Li₃AlF₆ in R3, #146 by the Bethe-Salpeter equation (on r2SCAN's bands) => BSE binding energy of the lowest singlet exciton 2.044 eV, energy of the first bright exciton relative to the lowest singlet exciton 0.000 meV, offset above S_1 of the lowest singlet exciton that is not optically dark 0.000 meV, total oscillator strength of the lowest bright exciton 0.12 per nm³, oscillator strength of the first bright exciton along its strongest polarization direction 0.2 per nm³, ΔE_ST 319.1 meV
LiF in Fm-3m by the Bethe-Salpeter equation (on r2SCAN's bands) => BSE binding energy of the lowest singlet exciton 2.361 eV, energy of the first bright exciton relative to the lowest singlet exciton 0.000 meV, offset above S_1 of the lowest singlet exciton that is not optically dark 0.000 meV, total oscillator strength of the lowest bright exciton 31.49 per nm³, oscillator strength of the first bright exciton along its strongest polarization direction 31.5 per nm³, ΔE_ST 407.2 meV; vs lab value: exciton binding energy 1600 meV, or 1.6 eV
Lu₂MgSnO₆ in P2₁/c, #14 by the Bethe-Salpeter equation (on r2SCAN's bands) => BSE binding energy of the lowest singlet exciton 0.341 eV, energy of the first bright exciton relative to the lowest singlet exciton 0.000 meV, offset above S_1 of the lowest singlet exciton that is not optically dark 0.000 meV, total oscillator strength of the lowest bright exciton 0.65 per nm³, oscillator strength of the first bright exciton along its strongest polarization direction 1.9 per nm³